DFT results

Formula	Symmetry	System	Theory	Sb isomer shift relative to InSb [mm/s]	Quadrupolar coupling constant at the Sb nucleus [mm/s]	Sb-site V_zz [×10²¹ V/m²]	η of the EFG at Sb
hexagonal NiSbSr	P6₃/mmc	Sb-121 Mossbauer data	r2SCAN+rVV10	1.83	0.38	-0.88	0.00